{"formula": "Ga2NP", "sg": "P3m1", "case": "+3% biaxial strain in the (0001) plane, other dimensions held", "xc": "WC", "remark": "doubtful: it includes the strain energy of another functional's geometry", "E_strain [meV atom⁻¹]": 30.59}
{"formula": "W2MoCo", "sg": "Fm-3m", "case": "-0.8% uniaxial strain along [111]", "xc": "SevenNet-0 (machine-learned potential)", "mean atomic volume [Å³ per atom]": 15}
{"formula": "cubic perovskite SrZrO3", "case": "at 5 GPa", "experiment": "SrZrO3 (cubic perovskite, Pm-3m) at ambient pressure: a = 4.154 Å; SrZrO3 (cubic, Pm-3m) at ambient pressure: density 5.48 g/cm³ (theoretical density)", "xc": "DFT-PBE", "lattice parameter a [Å]": 4.130, "density ρ [g/cc]": 5.346, "mean nearest-neighbour (NN) spacing [Å]": 2.236, "minimum distance from O to its nearest neighbors [Å]": 2.065, "longest O bond length in the first coordination shell [Å]": 2.065, "change in cell volume [%]": -3.023}
{"formula": "In2CrO3", "sg": "Pnma", "xc": "PBE+U", "net spin moment [μB per atom]": 0.5}